DFT results

With r²SCAN molecular dynamics, we obtain for the recoil ejection of F from the surface of initially clean α-Al2O3(0001) after substitution of O by 2 F (0.7 nm⁻²) (individual trajectory of fluorine recoiling perpendicularly outward from 2.33 Å below the slab's highest atom, initial kinetic energy 14.97 eV, 3 F–Al bonds to the surface, 0 K, 1.37 nm² cell) a magnetic moment within the F's atomic spheres (at 4.42 fs) of 0.00 μB, a magnetic moment within the F's atomic spheres (at 9.07 fs) of 0.00 μB, a magnetic moment within the F's atomic spheres (at 13.37 fs) of 0.00 μB, a magnetic moment within the F's atomic spheres (at 19.34 fs) of 0.00 μB, a magnetic moment within the F's atomic spheres (at 26.07 fs) of 0.00 μB and a magnetic moment within the F's atomic spheres (at 34.82 fs) of 0.00 μB.
With r²SCAN molecular dynamics, we obtain for the recoil ejection of F from the surface of initially bare TiN(100) surface with N replaced by 3 F (8.4 per nm²) (individual trajectory of fluorine recoiling perpendicularly outward from the very top of the slab, initial kinetic energy 7.522 eV, 1 F–Ti bond to the surface, 0 K, 0.71 nm² cell) (remark: the fragment may still share charge with the slab where its flight was stopped) a magnetic moment within the F's atomic spheres (at 6.35 fs) of 0.03 μB, a magnetic moment within the F's atomic spheres (at 13.54 fs) of 0.06 μB, a magnetic moment within the F's atomic spheres (at 20.4 fs) of 0.14 μB, a magnetic moment within the F's atomic spheres (at 29.74 fs) of 0.25 μB, a magnetic moment within the F's atomic spheres (at 40.13 fs) of 0.31 μB and a magnetic moment within the F's atomic spheres (at 51.31 fs) of 0.37 μB.